First-principles data

Within HSE06+D3, Cd2SeBr2 [P-3m1] is found to have a calculated bandgap of 1.51 eV.

Within DFT-HSE06, K2Te2Se [Immm] is found to have a calculated bandgap of 1.05 eV.

Within r2SCAN+rVV10, ordered Cs0.5Rb0.5F [Fm-3m] is found to have a calculated bandgap of 7.34 eV.

Within DFT-HSE06, Rb2P2S6 [Immm] is found to have a calculated bandgap of 2.74 eV.

As measured, CuBr (cubic, F-43m) has a band gap of 2.94 eV (293 K). Within DFT-HSE06, cuprous bromide-IV [P4/nmm] is found to have a calculated bandgap of 2.54 eV.

CsY4Se5 [P-6m2] was studied in r2SCAN+rVV10, where its calculated bandgap equals 0.00 eV.

Be4SbI5 [Pmm2] was studied in DFT-HSE06, where its calculated bandgap equals 2.30 eV.

Within DFT-HSE06, CsYS2 [R-3m] is found to have a calculated bandgap of 3.10 eV.

Within vdW-DF-cx, LiAgS [Cmcm] is found to have a calculated bandgap of 1.67 eV.

KSbO2 [C2/c] was studied in DFT-HSE06, where its calculated bandgap equals 3.04 eV.

Within G0W0 with spin-orbit coupling, LiLa2SbO6 [P21/c] is found to have a calculated bandgap of 6.94 eV.

BaI4 [Cmcm] was studied in DFT-HSE06, where its calculated bandgap equals 2.13 eV.

Within DFT-HSE06, Li2HgSnTe4 [I-4] is found to have a calculated bandgap of 1.72 eV.

Within G0W0 with spin-orbit coupling, SrHI [P4/nmm] is found to have a calculated bandgap of 5.09 eV.

LuZr2Be3B3 [P-6m2] was studied in DFT-r2SCAN, where its calculated bandgap equals 0.00 eV.

BaRuP [P4/nmm] was studied in r2SCAN+rVV10, where its calculated bandgap equals 0.00 eV.

Within DFT-HSE06, Rb2PbF4 [I4/mmm] is found to have a calculated bandgap of 4.43 eV.

tristrontium uranate (Sr3UO6) [P2_1/c] was studied in DFT-HSE06, where its calculated bandgap equals 4.13 eV.

LiSrF3 [Pm-3m] was studied in DFT-HSE06, where its calculated bandgap equals 9.54 eV.

Within DFT-HSE06, Be3AsP [I2_12_12_1] is found to have a calculated bandgap of 1.27 eV.

cubic cadmium peroxide was studied in G0W0 with spin-orbit coupling, where its calculated bandgap equals 3.61 eV.

indium thiobromide (InSBr) [R3m] was studied in DFT-HSE06, where its calculated bandgap equals 3.04 eV.

Lu2CBr2 [P-3m1] was studied in HSE06+D3, where its calculated bandgap equals 1.54 eV.

PaNSe [P4/nmm] was studied in r2SCAN+rVV10, where its calculated bandgap equals 0.00 eV.